We ran r2SCAN on Cu substituting for Ag in NbAgIn2 (P4/mmm) (1 in 8) and found that its unit-cell parameter a is 4.357 Å, its unit cell dimension c is 4.042 Å, its mean distance between the dopant and its 12 nearest neighbours is 2.975 Å and its per-atom volume change ΔV/V0 is -0.847 %.
When a freestanding sheet of Cu2CrSe4 (P-42m) (layer count 2) is calculated with r²SCAN+rVV10, the E_vac − E_VBM is 5.13 eV.
When a (11-20) slab of Mg2NiO3 (P-3m1) (film thickness 4.5 Å) is calculated with PBEsol+SOC (remark: doubtful: it includes the strain energy of another functional's geometry), the E_surf is 2.08 J/m².
We ran vdW-DF-cx on Pb2CdSTe2 (P-3m1) (remark: doubtful: it includes the strain energy of another functional's geometry) and found that its ΔHf is -0.46 eV/atom.
We ran PBEsol on BaSrCoVO6 (F-43m) and found that its θD from elastic constants is 599.3 K.
When a neutral Cl-on-Zr antisite defect (Cl_Zr) in a sheet of zirconium monochloride (36-site supercell, μ_Zr at the Zr-rich limit) is calculated with r2SCAN, the defect formation energy is 3.12 eV.
We ran PBEsol on a (001) film of Hf2Zn3 (about 8 Å thick, with In for the outermost Zn) and found that its mean nearest-neighbour (NN) spacing is 2.690 Å, its out-of-plane distance between the outermost atoms is 7.322 Å and its substituent–host NN distance in the slab is 2.772 Å.
When a (001) slab of scheelite-type RbO4I (film thickness 12.9 Å) is calculated with SCAN, the E_vac − E_VBM is 8.07 eV.
We ran HSE06 on Fe substituting for Co (next to 5 Si and 3 V) in VCo2Si3 (R3m) (1 in 8) and found that its ΔE_sub is 1.29 eV.
When ZrIrCo4 (F-43m) is calculated with WC, the DOS within ~0.4 eV of EF is 1.322 states/eV per atom, the degree of spin polarisation around EF is -58.12 % and the highest spin moment of any atom is 1.496 μB.
We ran HSE06 on a (100) slab of WRh2Cu (I4/mmm) (film thickness 3.9 Å) and found that its calculated E_gap is 0.00 eV.
We ran r²SCAN+SOC on a neutral Pd-on-Ir antisite in Y3Ir2Pd (Cmmm) (24-atom cell, from the pure elements) and found that its defect formation energy is -0.17 eV.
We ran SCAN+rVV10 on a neutral As-site vacancy (V_As) (site 1 of 4) in BeAs2 (P2_1/c) (48-site supercell, μ_As at the As-rich limit) (remark: doubtful: it includes the strain energy of another functional's geometry) and found that its defect formation energy is 3.04 eV.
When the (110) surface of Sc5RuPd4 (P4/mmm) (4.6 Å film) is calculated with PET-OMat-S (machine-learned potential), the E_surf is 1.22 J/m².
We ran HSE06 on CrCuAl (P4/nmm) and found that its DOS within ~0.4 eV of EF is 0.261 states/eV per atom.
We ran HSE06 on a (001) slab of lithium scandium tetrafluoride (I4_1/a) (film thickness 12.5 Å) and found that its mean nearest-neighbour (NN) spacing is 1.915 Å, its slab thickness d between the centres of the outermost atoms is 11.95 Å and its minimum nearest-neighbour distance is 1.872 Å.
We ran PBEsol on a neutral Ba interstitial in Ba2MgAu3Zn4 (P-4m2) (30-atom cell) and found that its maximum host-atom displacement is 1.955 Å.
When Hg at the Zn position (Hg_Zn) in stannite CuZn2InS4 (1 out of 8) is calculated with PBEsol, the ΔE_sub is 1.32 eV.
When Pt at the Co position (Pt_Co) in Fe3Co4Ge (P4/mmm) (1 out of 16) is calculated with r²SCAN+rVV10, the DOS within ~0.4 eV of EF is 0.390 states/eV per atom, the degree of spin polarisation around EF is -25.25 %, the total magnetic moment per cell is 63.05 μB and the highest spin moment of any atom is 3.195 μB.
When Ag at the Ir position (Ag_Ir) in Ti2CrIr (P4/mmm) (1 out of 8) is calculated with r²SCAN+rVV10 (remark: doubtful: the cells may be in different spin or electronic states, so their differences needn't come from the stated change), the ΔE_sub is 1.93 eV.
We ran HSE03 on the (111) surface of ZrCd3 (Pm-3m) (15.0 Å film) (remark: doubtful: it includes the strain energy of another functional's geometry) and found that its E_surf is 1.08 J/m².
When a neutral Ni-site vacancy (V_Ni) (next to 8 Al, 5 Ni and 1 Ru) in RuCo2Ni3Al6 (Pmm2) (supercell size: 24 atoms) is calculated with PBEsol, the DOS within ~0.4 eV of EF is 0.452 states/eV per atom and the degree of spin polarisation around EF is 0.71 %.
We ran GW (G₀W₀@r²SCAN) on H at the O position (H_O) (site 2 of 4) in YTiSi2O7 (C2) (with 4.76% hydrogen) and found that its calculated max. energy gap near EF is 3.563 eV and its calculated electronic gap between occupied and empty levels is 1.913 eV.
We ran r²SCAN+D3(BJ) on In3Ga5Se8 (P3m1) and found that its unit-cell parameter a is 3.848 Å and its unit cell dimension c is 32.87 Å.